First-principles data

- SiI₃CH₂CHCH₂/NiSi(010) (Ni/Si-terminated, axis convention b < a < c): optB88-vdW//rev-vdW-DF2 (remark: the same calculation in rev-vdW-DF2 missed its lab check) E_ad (negative = bound) -2.33 eV, formation energy referenced to gas-phase CH₄, SiH₄, HI and H₂ -1.62 eV
- ScGe2 (Cmcm), r2SCAN structure, axes c < a < b: r²SCAN + spin-orbit coupling G/A (ballistic) across (111) 0.623 ×10¹⁵ S/m²
- amorphous SiO₂ surface with an OH density of 4.1 nm⁻², bis(cyclopentadienyl)ruthenium adsorbed on a full inhibitor layer of (dimethylamino)trimethylsilane (bound by SiMe3(NMe2) + H* → SiC3H9* + C2H7N; 2.8 per nm²), 1.45 nm² surface unit cell: rev-vdW-DF2//r²SCAN+rVV10 (remark: not checked against measurements; one patch of a glass that a learned potential made; the slab has a lower form) E_ads of the molecule (negative = bound) -0.45 eV
- TiI₄* → TiI₃* + I* on Si-terminated C54-TiSi₂(111) with 10.3 Cl/nm² preadsorbed, 1.36 nm² surface supercell: optB88-vdW//rev-vdW-DF2 (remark: the same calculation in rev-vdW-DF2 missed its lab check on clean surfaces' barriers; the layer has a lower arrangement that the search missed; the surface itself rearranges; counts from the reactant's rearranged layer; the top may be too high, as its layer is in a higher form than the reactant's; may include a further rebuilding of the surface; it binds differently on the clean surface; the clean surface's value is doubtful) change in transition-state energy from the clean surface, with both energies relative to the gas 2.00 eV
- NiAl (nickel monoaluminide) (#221), (111) biaxial tension, equal in-plane strains, zero out-of-plane normal stress: DFT-r2SCAN ε_⊥ at biaxial strain ε_∥ = 0.8% -0.4 %, ε_⊥ at biaxial strain ε_∥ = 2% -0.9 %, ε_⊥ at biaxial strain ε_∥ = 4% -1.6 %, ε_⊥ at biaxial strain ε_∥ = 6% -2.2 %, ε_⊥ at biaxial strain ε_∥ = 8% -2.7 %
- amorphous Al₂O₃ surface with an OH density of 7.2 nm⁻², reaction O-H* + MoCl5 → O-MoCl4* + HCl at a full inhibitor layer of butyltrihydroxysilane (bound by Si(nBu)(OH)3 + OH* → SiC4H11O3* + H2O; 3.6 per nm²), less one molecule per cell,, 1.11 nm² surface unit cell: HSE06-D3(BJ)//r²SCAN+rVV10 (remark: not checked against measurements; an unconfirmed saddle; one patch of a glass that a learned potential made; the reference layer relaxed to a lower form; the slab has a lower form) ΔE_TS (vs. separated reactants) -1.21 eV, energy barrier with respect to the adsorbed state 0.18 eV, transition-state energy difference between the inhibited and uninhibited surfaces (inhibited − uninhibited, each at its best site) 0.24 eV
- gas-phase dissociative electron attachment e⁻ + ZrCpF → ZrCp⁻ + F: PBE0-D3(BJ)//ωB97X-D3(BJ) (remark: not checked against measurements) thermochemical threshold at 0 K 6.09 eV
- amorphous indium gallium zinc oxide with an atomic ratio of In:Ga:Zn = 1:1:2, Zn atom (bonded to 5 O; 2.64 Å from the defect) at interstitial H (charge +1; as a hydroxyl; nearest metals Zn at 2.4 Å, Zn at 2.6 Å, Zn at 2.9 Å, In at 2.9 Å and In at 3.4 Å): DFT-r2SCAN (remark: such values missed their lab check; a learned potential made the glass) ⁶⁷Zn NMR quadrupolar coupling parameter C_Q 21.1 MHz, electric field gradient asymmetry parameter 0.26
- transition state for the insertion reaction MoOCl₃ + SiH₂ → MoO(SiH₂Cl)Cl₂ in the gas phase, doublet path, step 2 of 2: ωB97X-D3(BJ) imaginary frequency magnitude 126 cm^-1, overall charge on the first reactant's atoms by Hirshfeld (stockholder) partitioning -0.15 e, net spin population on the first reactant fragment 0.98
- otherwise H-covered Si(001)-2×1 with rebonded SB steps, reaction GeCl2(g) → GeCl2* (addition to dangling bonds; the Ge atom bridges the two sites) at two neighbouring rebonded atoms at a step's foot (bare Si and bare Si), 4.73 nm² cell: RPBE//r²SCAN+rVV10 (remark: not checked against measurements; other bonds change too) reaction energy relative to the separated reactants -1.23 eV
- a-InGaZnO₄ obtained at a quenching rate of 270 K ps⁻¹, Zn atom (neighbours O at 1.88, 1.93, 1.98 and 2.32 Å; nearest metal In at 2.80 Å; 4.78 Å from the defect) at an O vacancy holding one H (charge 0; as H on metal; the missing O was bonded to 2 In and 2 Zn; nearest metals Zn at 1.7 Å, Zn at 1.7 Å, In at 2.7 Å, Ga at 3.0 Å and In at 3.2 Å): DFT-r2SCAN (remark: not checked against measurements; a learned potential made the glass; the structure isn't a minimum in HSE06; it may ionize in a larger cell; the isotropic part lacks core polarization; this form is never the stable one in HSE06) A_iso(⁶⁷Zn) -0.7 MHz, smallest-magnitude ⁶⁷Zn A-tensor principal component -3.7 MHz, principal ⁶⁷Zn HFCC (middle in magnitude) -9.3 MHz, ⁶⁷Zn hyperfine tensor eigenvalue of greatest magnitude 11.0 MHz
- aqueous cleavage of the Si-B bond of SiH2(OH)-BH3⁻ (a cluster model of boron-doped silicon) by HF, 3 more waters included explicitly, 1 mol dm⁻³ etchant, proceeds directly with no adduct: DLPNO-CCSD(T)/CBS//B3LYP-D4 plus ωB97M-V/SMD solvation (remark: this method missed its lab check) free energy of activation ΔG_act (25 °C, max. rise from reactants or any prior minimum) 81.5 kJ mol⁻¹, base-10 logarithm of the per-bond Eyring rate in s⁻¹ at 25 °C and an etchant concentration of 1 mol L⁻¹ -1.5
- Ca-doped anatase TiO₂ with 1 Ca substituting for Ti and 1 oxygen vacancy per 16 formula units, lowest-energy configuration found, zero stress, space group Pm, axes of the ideal anatase cell with a ≤ b: DFT (LDA) (remark: not checked against measurements; functionals give different space groups) cell parameter a 3.744 Å, b lattice parameter 3.747 Å, c-axis length 9.724 Å, formula unit volume V_fu 34.11 Å3, max. cell-angle deviation from 90° 0.3 deg
- one He atom on free-standing graphene with a 21.8° tilt boundary of pentagons and heptagons: RPBE-D3(0) on r²SCAN+rVV10 geometries (remark: r2SCAN+rVV10 missed its lab check on the few such cases measured; partly strain, at r2SCAN+rVV10's lattice constant) energy of the penetration transition state with respect to the free gas 5.73 eV, diffusion barrier through the sheet, starting from the physisorption site 5.75 eV
- [Ni(C₃H₄N₂)(OH)(H₂O)₄]⁺(aq), octahedral, triplet, ligand bound by 1 ring N, protonated at ring N; ligand, in any protonation state: pyrazole: B3LYP-D4/C-PCM with 12 explicit outer waters average Ni–N bond distance to the ligand ring 2.079 Å, average nickel–hydroxide bond distance 2.043 Å, average nickel–water bond length 2.144 Å, number of hydrogen bonds accepted from the solute by outer-shell water molecules 10, no. of H-bonds accepted from outer H₂O 5
- wz-AlN:Zn,Hf with 16.7% Zn and 16.7% Hf as percentages of all cation sites, (0001) film, equibiaxial strain -2%, one SQS realization, cell contents Al₃₂Zn₈Hf₈N₄₈: r²SCAN+rVV10 calculated density 5.460 g/cm^3, effective polar phonon frequency perpendicular to c 610 cm^-1, effective polar phonon frequency parallel to c 512 cm^-1
- antiparallel bilayer of HfS2 on H-MoTe2 with its upper layer shifted 1/6 of the cell's long diagonal from AbA AcB stacking, sites lettered from the bottom, anions in capitals, strained to a common lattice, AbA BaC is at 1/3: r²SCAN+rVV10 (remark: not checked against measurements; rough, as the gap is nearly or fully closed) ΔE relative to AbA BaC stacking 38.93 meV per unit cell, perpendicular distance between facing atomic planes of neighbouring layers 3.632 Å, electrostatic potential difference (vacuum above minus vacuum below) -153.0 mV
- W (tungsten) (#229), N atoms randomly occupying interstitial sites, defect-to-lattice-site ratio 3.0:100: DFT-PBEsol typical spacing from one nitrogen atom to the closest other nitrogen atom 4.43 Å, typical shortest N–W distance for each N atom 1.93 Å, typical spacing from one tungsten atom to the closest other tungsten atom 2.70 Å
- gas-phase reaction Ir(acac)(cod) → Ir(acac) + cod, acac: acetylacetonato, cod: 1,5-cyclooctadiene: CCSD(T)//PBE0-D3(BJ) (remark: not checked against measurements) bond strength as the dissociation enthalpy at T = 298 K 496.0 kJ mol⁻¹
- As₂Se₃ (arsenic triselenide) (#12), B incorporated on the As sublattice, Wyckoff letter i, multiplicity 4, bonded to 6 Se, mean bond length 2.69 Å: DD-RSH-CAM nearest-neighbor B-Se distance (charge state 0) 2.05 Å, distance of the B atom from the lattice site, charge 0 0.83 Å, nearest-neighbor B-Se distance (charge state -2) 2.04 Å, distance of the B atom from the lattice site, charge -2 0.80 Å
- the aqueous cleavage of the Si-O bond of Si(CH3)3-OSiH3 (a cluster model of a low-k organosilicate) by water (helped by H2PO4⁻), 3 further explicit waters, etchant at 1 mol/L, direct path with no adduct: LC-ωPBE-D3(BJ)/SMD//B3LYP-D4 (remark: this method missed its lab check; the change with temperature is unreliable) base-10 logarithm of the per-bond Eyring rate in s⁻¹ at 80 °C and an etchant concentration of 1 mol L⁻¹ -7.3, base-10 logarithm of the per-bond Eyring rate in s⁻¹ at 160 °C and an etchant concentration of 1 mol L⁻¹ -5.1
- the gas-phase dissociative ionization e⁻ + BH2(OMe) → BH2⁺ + OCH3 + 2 e⁻: B2GP-PLYP-D3(BJ)//ωB97X-D3(BJ) (remark: not checked against measurements) thermochemical threshold at 0 K 14.16 eV
- Ti₂N (dititanium nitride) (#136), Cu incorporated on the Ti sublattice: optB86b-vdW on r²SCAN geometries (remark: not checked against measurements) Cu impurity formation energy, referenced to bulk Cu and bulk Ti 3.22 eV
- CHNH₂* → CNH₂* + H* on the Si-terminated tetragonal MoSi₂(112) surface: harmonic transition-state theory on optB88-vdW//rev-vdW-DF2 (remark: the same calculation in rev-vdW-DF2 missed its lab check on barriers) log10 of the reverse rate constant in s⁻¹ at 300 °C, per site at unit coverages 3.1
- Al₃Sc(111)/N-terminated TiN(111) coincidence interface with an interstitial B atom, Γ = 1/0.87 atoms/nm², 1:4 interface supercell, twisted by 0°, TiN lattice strained -3.4% and -3.4%: DFT-PBEsol (remark: the same calculation in r2SCAN missed its lab check; an idealized interface, with no sites tried inside the TiN; the conductor would break within itself first) Rice-Wang change in work of separation per solute atom, solute on the Al₃Sc fracture surface (negative if embrittling) -0.95 eV
- splitting of chemisorbed AlClF₂ into adsorbed AlF₂ and a chlorine adatom on Al-terminated Al₃Ti(110): rev-vdW-DF2 (remark: this method missed its lab check) E_TS − E_IS, with the adsorbed reactant as initial state 0.43 eV, E_a,app (from the gas-phase reactant) -1.76 eV
- isolated Co⁰–Te⁰ atom pair, lowest-lying state found, measured from the free-atom dissociation limit: scalar-relativistic LDA (remark: not checked against measurements) pair potential V(r) at r = 2.2 Å -4.293 eV
- gas-phase dissociative ionization e⁻ + WCl5(PMe3) → WCl5 + PMe3⁺ + 2 e⁻: PBE0-D3(BJ)//ωB97X-D3(BJ) (remark: not checked against measurements) thermochemical threshold at 0 K 9.21 eV
- K₆ZnBi₅ (#59), at the r2SCAN equilibrium geometry, lattice constants ordered a < c < b: DFT-PBEsol (remark: without dispersion, so weakly bound layers or chains may lie too far apart; its Fermi surface is small, so slight doping could change this greatly) mean Fermi velocity v_F 3.45 ×10⁵ m/s
- amorphous indium gallium zinc oxide with an atomic ratio of In:Ga:Zn = 1:3:6, Ga atom (bonded to 4 O; to 5 O without the defect; 3.36 Å from the defect) at interstitial H (charge +1; as a hydroxyl; nearest metals Zn at 2.4 Å, Ga at 2.5 Å, Zn at 2.6 Å, Zn at 2.8 Å and Zn at 2.9 Å): HSE06 on r²SCAN geometries (remark: such values missed their lab check; a learned potential made the glass; the sign means little, as η is near 1) quadrupole interaction constant C_Q of the ⁷¹Ga nucleus 11.9 MHz
- Al₃Ta (tantalum trialuminide) (#139), Ta-on-Al antisite, 4d Wyckoff site of Al, TiAl3 structure type, Pearson symbol tI8: RPBE + dilute-defect thermodynamics (remark: not checked against measurements) E_f,eff (low T, stoichiometric composition) 1.52 eV
- beta-silicon nitride, Se incorporated on the N sublattice, N site in a shell of 3 Si, mean radius 1.73 Å, charge states 0 and -1 with net moments of 1 μB and 0 μB respectively: HSE06 + one-dimensional multiphonon theory (remark: one charge is never the lowest (negative U); from an extrapolated curve; other routes probably dominate; such values missed their lab check badly, and real capture can be far faster) hole trapping cross-section at 300 K, direct multiphonon mechanism, trap charge -1 before capture 2.5e-22 cm², hole trapping cross-section at 150 K, direct multiphonon mechanism, trap charge -1 before capture 1e-22 cm², hole trapping cross-section at 450 K, direct multiphonon mechanism, trap charge -1 before capture 1.4e-21 cm², direct multiphonon hole capture coefficient at 300 K for the defect in charge state -1 2.9e-15 cm³/s, activation energy of the hole capture cross section near 300 K for charge state -1 0.08 eV